With PBEsol ΔSCF on r2SCAN+rVV10 geometries, we obtain for a C atom (in a molecule with no bond to the surface; bonded to H and 2 C) of intact adsorbed acetylacetone (enol) on (101)-oriented α-cristobalite SiO₂ with a single-silanol surface concentration of 4.9 × 10¹⁴ cm⁻² (coverage 0.61 per nm²) (remark: not checked against measurements) a C 1s CLS vs. gaseous acetylacetone (C site bonded to H and 2 C) of 0.14 eV.

With PBEsol ΔSCF on r2SCAN+rVV10 geometries, we obtain for a C atom (bonded to 3 H and C; C-C 1.50 Å; one of 3 alike) of intact adsorbed Si(OEt)4 on clean (0001) surface of ruthenium (coverage 0.99 per nm²) (remark: not checked against measurements; the hole is probably overscreened in this small cell) a core-level C 1s binding-energy shift (relative to C bonded to 3 H and C in gaseous Si(OEt)4, after adding the adsorbate-free surface's work function) of -0.10 eV.

Calculations on a C atom (bonded to 2 H, O and C) of intact adsorbed EtOH on clean (110) surface of molybdenum (coverage 0.89 per nm²) with PBEsol ΔSCF on r2SCAN+rVV10 geometries (remark: not checked against measurements) yield a core-level C 1s binding-energy shift (relative to C bonded to 2 H, O and C in gaseous EtOH, after adding the adsorbate-free surface's work function) of -1.00 eV.

With PBEsol ΔSCF on r2SCAN+rVV10 geometries, we obtain for a C atom (in C3H8N; bonded to 3 H and N) of the adsorbed product of the step Si-H* + Hf(NEtMe)4 → Si-NEtMe* + HfH(NEtMe)3 on H-covered Si(100)-p(2×1) with all dimers doubly occupied (one H per dimer Si) (coverage 0.85 per nm²) (remark: not checked against measurements; the product may have lower forms) a carbon 1s core-level shift (CLS) from the C site with 3 H and one N as nearest neighbours in an isolated Hf(NEtMe)4 molecule of -0.55 eV.